Computed values

[r²SCAN with HSE06 band edges] crystalline YZrN2 on top of HfO2 (remark: a learned potential made the glass; doubtful): p-type barrier height = 4.627 eV
[r²SCAN with HSE06 band edges] BaTa on amorphous Al2O3 (remark: a learned potential made the glass; doubtful): p-type barrier height = 5.11 eV
[r²SCAN with hybrid band edges] Ca2Sm2O5/GaN insulator-semiconductor interface (remark: a learned potential made the glass; 4f levels left out): valence-band offset ΔEv (hole barrier) = 0.616 eV
[r²SCAN with HSE06 band edges] largely disordered AlBe on amorphous HfO2 (remark: a learned potential made the glass; doubtful): p-type barrier height = 4.365 eV
[r²SCAN with HSE06 band edges] Ir3Pt on top of HfSiO4 (remark: a learned potential made the glass; doubtful): p-type barrier height = 3.41 eV
[r²SCAN with HSE06 band edges] crystalline Hf3Ti on top of Al2O3, with 2 O/nm² at the interface (remark: a learned potential made the glass; doubtful): p-type barrier height = 4.772 eV
[r²SCAN+rVV10 with HSE06 band edges] BiOI monolayer/Cr(110) interface (remark: this method failed a lab check: a barrier's change between two contacts, against spectra): p-type barrier height = 2.662 eV
[r²SCAN with HSE06 band edges] Ru3Pb on amorphous HfO2 (remark: a learned potential made the glass; doubtful): p-type barrier height = 3.476 eV
[r²SCAN with hybrid band edges] Ta0.9Er0.1O2.4/GaN insulator-semiconductor interface (remark: a learned potential made the glass; 4f levels left out): valence-band offset ΔEv (hole barrier) = 1.06 eV
[r²SCAN with HSE06 band edges] crystalline Hf3Au on top of Al2O3 (remark: a learned potential made the glass; doubtful): p-type barrier height = 4.677 eV
[r²SCAN with HSE06 band edges] Al3Re on top of Al2O3 (remark: a learned potential made the glass; doubtful): p-type barrier height = 4.792 eV
[r²SCAN with HSE06 band edges] crystalline OsZn on top of Al2O3 (remark: a learned potential made the glass; doubtful): p-type barrier height = 3.933 eV
[r²SCAN with HSE06 band edges] crystalline Tc3Al on amorphous HfO2 (remark: a learned potential made the glass; doubtful): p-type barrier height = 3.705 eV
[r²SCAN with HSE06 band edges] largely disordered Be3Hf on top of Al2O3, with 7 O/nm² at the interface (remark: a learned potential made the glass; doubtful): p-type barrier height = 4.977 eV
[r²SCAN with HSE06 band edges] largely disordered Mg3Ba on top of Al2O3 (remark: a learned potential made the glass; doubtful): p-type barrier height = 5.221 eV
[r²SCAN with HSE06 band edges] largely disordered IrSr on top of HfO2 (remark: a learned potential made the glass; doubtful): p-type barrier height = 4.461 eV